Crystal, Symmetry, Theory, Remark, Highest phonon wavenumber at q = 0 (without LO–TO splitting) [cm^-1]
rhombohedral intermetallic CaPdCu₂, No. 160, r2SCAN, without LO-TO splitting, 236